mBJ predicts that Mg2CdHgTe4 in Cm (-0.75% biaxial strain in the (001) plane) has a conduction-band effective mass of 0.20 m₀.

PBE predicts that YGaN2 in R-3m, rhombohedral has a conduction-band effective mass of 0.42 m₀.

rev-vdW-DF2 predicts that alpha-SnSe in Pnma (+2.25% shear strain between [001] and [100]) has a conduction-band effective mass of 0.15 m₀.

PBEsol gives HfWO5 in Pm, monoclinic a conduction-band effective mass of 0.62 m₀.

LDA predicts that half-Heusler TaFeSb in F-43m has a conduction-band effective mass of 0.32 m₀.

LDA gives WMoO6 in P4cc, tetragonal ((001) in-plane biaxial strain of -2.25%) (remark: doubtful) a conduction-band effective mass of 0.24 m₀.

PBE+D3(BJ) predicts that W4SSe7 in Pm, monoclinic ((001) in-plane biaxial strain of -1%) (remark: doubtful) has a conduction-band effective mass of 0.42 m₀.

PBEsol predicts that HfTiSnSiO8 in I-4m2, tetragonal (remark: doubtful) has a conduction-band effective mass of 2.17 m₀.

LDA predicts that Y2TaNbO8 in C2 (-2.25% biaxial strain in the (100) plane) (remark: doubtful) has a conduction-band effective mass of 1.47 m₀.

r2SCAN gives Ga2AlAs3 in P6_3mc, hexagonal a conduction-band effective mass of 0.08 m₀.

PBE gives H2TaNbO6 in C2/c, monoclinic a conduction-band effective mass of 2.44 m₀.

PBE predicts that CaTiO2Te in P4/mmm, tetragonal has a conduction-band effective mass of 0.42 m₀.

PBE predicts that PbZrO3 in Amm2, orthorhombic (-3% biaxial strain parallel to (001), zero out-of-plane strain) has a conduction-band effective mass of 0.34 m₀.

r2SCAN predicts that TaNb2VO10 in Pm (-2% uniaxial strain along [010]) has a conduction-band effective mass of 1.98 m₀.

SCAN gives LaYO3 in P3m1, trigonal a conduction-band effective mass of 1.16 m₀.

PBE gives Ba3TiO5 in I4/mcm, tetragonal ((110) in-plane biaxial strain of +0.5%) (remark: doubtful) a conduction-band effective mass of 1.45 m₀.